Computed values

compound  space group  case  method  remark  defect formation energy [eV]
Al6Au2Ba2Si3  I4mm  neutral vacant Al site (5-fold site), 26-site supercell, all Δμ = 0 relative to the elemental phases  HSE06 hybrid DFT  doubtful: it includes the strain energy of another functional's geometry  1.01
Y3MgN  Pm-3m  neutral vacant N site, 40-site supercell, all Δμ = 0 relative to the elemental phases  HSE06 hybrid DFT  doubtful: it includes the strain energy of another functional's geometry  3.91
Al3In3P5As  Pmm2  neutral vacant P site (site 3 of 5), 24-site supercell, all Δμ = 0 relative to the elemental phases  MACE-MPA-0 (machine-learned potential)  -  3.54
HfIrIn  P-62m  neutral Hf vacancy, 27-atom cell, from the pure elements  GGA-PBEsol  -  3.30
Zr2Hf  P6/mmm  neutral native Hf interstitial, Zr-rich limit, 36-atom supercell  r2SCAN meta-GGA  -  4.71
Os3YB2  P6/mmm  neutral vacant Y site, 36-site supercell, all Δμ = 0 relative to the elemental phases  r2SCAN meta-GGA  -  4.57
Ba4Sb3  I-43d  neutral native Sb interstitial, Ba-rich limit, 28-atom supercell  rSCAN  doubtful: it includes the strain energy of another functional's geometry  2.82
AlGa3AsSb3  P1  neutral vacant Sb site (site 2 of 3), 32-site supercell, all Δμ = 0 relative to the elemental phases  GGA-PBEsol  -  2.70